According to r2SCAN meta-GGA, KSnAs in P63mc (on the lattice of KSnSb) (remark: doubtful) has a mean electron effective mass of 0.25 electron masses.